DFT results

compound, case, method, formed B-Ge bond length in the final state (FS) [Å]
otherwise H-passivated Ge(001)-2×1 surface, "reaction BCl2* + H* → BCl* + HCl(g) (elimination from an adsorbed fragment; the group's Cl leaves with the other site's H, and its B atom bonds to that site) at neighbouring atoms of two dimers in one row (Ge-BCl2 and Ge-H), 2.56 nm² slab cell", r2SCAN+rVV10, 2.09